DFT results

Experimentally, PdCu (Pm-3m) has a = 2.995 Å (CsCl type (B2)). With r2SCAN, we obtain for B2 PdCu an a of 2.984 Å.